Calculated properties

Calculations on Cs2Na2Mg4As3P (I4mm) with MS2 (remark: doubtful: it includes the strain energy of another functional's geometry) yield an E_f of -0.67 eV atom⁻¹.

Calculations on La2CaAl (P4/mmm, no. 123) with PBEsol+SOC (remark: doubtful: it includes the strain energy of another functional's geometry) yield an E_f of -0.09 eV atom⁻¹.

Calculations on HgZn3S4 (P-43m, no. 215) with HSE (remark: without LO-TO splitting) yield a highest Γ-point phonon frequency of 317 1/cm.

Calculations on CdN6 (C2) with GGA-PBEsol (remark: without LO-TO splitting) yield a highest Γ-point phonon frequency of 2172 1/cm.